Simulation summary

At the DD-PBE0 level, the O2 interstitial in amorphous InGaZnO4 (void-edge site that at charge 0 holds triplet O2 bound end-on to In, O–In = 2.62 Å, distal O not bonded to a metal) (remark: a learned potential made the glass; not checked against measurements, and a related check on crystals missed; one site in one model; includes a lasting rearrangement of the glass) shows a transition level below conduction band (0/-2) of 1.08 eV and a transition level below conduction band (-1/-2) of 1.10 eV.